Compound & Symmetry & Functional & VRH shear modulus G [GPa] & Young's modulus (Voigt–Reuss–Hill average) [GPa] & Elastic stiffness coefficient c$_{11}$ [GPa] & Elastic stiffness coefficient c$_{12}$ [GPa] & Elastic stiffness coefficient c$_{13}$ [GPa] & Elastic stiffness coefficient c$_{33}$ [GPa] \\
\hline
CaSr3S4 & P4/mmm & PET-OMat-S (machine-learned potential) & 33.39 & 81.95 & 92.08 & 37.34 & 20.25 & 110.5 \\
Ta4TiVN6 & P-6 & MACE-MPA-0 (machine-learned potential) & 92.95 & 251.1 & 398.0 & 258.7 & 182.1 & 482.1 \\